crystal & symmetry & system & functional & remark & result \\
\hline
rutile MgF$_2$ & No. 136 & Si$_\text{F}$ & G0W0 from r2SCAN + r2SCAN relaxation energies & an unsure finite-size correction; the host's gap may be too narrow; not converged with the cell's size; not checked against measurements & (3+/2+) thermodynamic transition level above the valence band edge 7.25 eV; (2+/+) thermodynamic transition level above the valence band edge 7.60 eV \\
anation of [CeF3(H2O)5]⁺ by F⁻ to yield [CeF4(H2O)4] and H2O in aqueous medium & - & - & PBE0-D3(BJ)/SMD//B3LYP-D4 with 12 explicit outer waters & the same calculation in ωB97M-V/SMD missed its lab check; the method's mean absolute error on like measurements is 2.2 log units & log10 of the complex formation constant at 25 °C 4.6 \\
the aqueous oxidation of the Ga-As bond of Ga(OH)2(H2O)-AsH2 (a cluster model of GaAs) by Br2 & - & 3 further explicit waters, etchant at 1 mol/L, multistep oxidation & ωB97M-V/SMD//B3LYP-D4 & this method missed its lab check; no saddle was found, so a constrained structure stands in for it; includes the metal's uptake of water; the metal may hold too few waters & electronic energy of the first transition state relative to the separated reactants (As-Br forms and Br-Br breaks) -59.2 kJ/mol; electronic energy of the second transition state (formation of the As–Br bond) with respect to the isolated reactants -222.2 kJ mol⁻¹ \\
amorphous indium gallium zinc oxide with an atomic ratio of In:Ga:Zn = 5:1:3 & - & In atom (bonded to 5 O and 1 H; to 6 O without the defect; 2.16 Å from the defect) at an O vacancy holding two H (charge +2; as one H on metal and a hydroxyl; the missing O was bonded to 3 In and 1 Zn; nearest metals In at 2.0 Å, In at 2.5 Å, In at 2.6 Å, Zn at 2.6 Å and In at 3.6 Å) & HSE06 on r2SCAN geometries & such values missed their lab check, which had only other elements; a learned potential made the glass & ¹¹⁵In quadrupole coupling C_Q (eQV_zz/h) 198 MHz \\
gaseous Al(NEtMe)3 & - & name: tris(ethylmethylamido)aluminium & ωB97X-D3(BJ) & - & zero-point energy 9.117 eV \\
amorphous indium gallium zinc oxide with an atomic ratio of In:Ga:Zn = 4:1:1 & - & In atom (neighbours O at 2.03, 2.19, 2.24, 2.31 and 2.39 Å; nearest metal Ga at 3.26 Å; 1.79 Å from the defect) at an O vacancy holding one H (charge 0; as H on metal; the missing O was bonded to 3 In and 1 Ga; nearest metals In at 1.8 Å, In at 1.9 Å, In at 2.5 Å, In at 3.3 Å and In at 3.4 Å) & HSE06 on r2SCAN geometries & not checked against measurements; a learned potential made the glass; it may ionize in a larger cell; this method's Ga and In couplings were 30 to 70% too small in two measured radicals; the isotropic part lacks core polarization; this form is never the stable one in HSE06 & isotropic part of the ¹¹⁵In hyperfine tensor 1711 MHz; A$_{min}$(¹¹⁵In) (hyperfine principal value of smallest magnitude) 1660 MHz; ¹¹⁵In A-tensor principal value (middle by absolute value) 1665 MHz; largest-magnitude principal value of the ¹¹⁵In hyperfine tensor 1809 MHz \\
Al$_2$SiO$_5$ film on the GaN(0001) substrate & - & N atom (bonded to 1 Si at 1.89 Å and 3 Ga at 1.93 to 2.01 Å; 0.8 Å into the GaN from the interface at the N face (000-1) of GaN) in a stack & PBEsol ΔSCF on HSE06 geometries & atoms' shifts narrowly missed their lab check; one small model of the interface & N 1s chemical shift from the average binding energy in the bulk-like region of the GaN 0.24 eV; initial-state N 1s binding-energy shift with respect to the average line position in the GaN interior 0.07 eV; final-state screening component of the N 1s XPS shift from the mean line in the bulk-like region of the GaN 0.17 eV \\
rhombohedral ZnInGaO$_4$ & No. 160 & W$_\text{In}$, modeled as ordered, charge state q = +3 & DFT-r2SCAN & - & W displacement from the ideal lattice site 0.14 Å \\